1. Q³ α-cristobalite SiO$_2$(101) surface (4.9 SiOH nm⁻²), band of the antisymmetric deformation of CH3 bonded to C (mixed with the scissor of CH2 bonded to C and N; 13 modes per cell) at the reacting site after the step O-H* + Hf(NEt2)4 → O-Hf(NEt2)3* + HNEt2, 1.6 nm² per periodic cell: rev-vdW-DF2 (remark: not checked against measurements; the product may have lower forms) I$_{IR}$ per cell (E ⊥ surface) 12 km/mol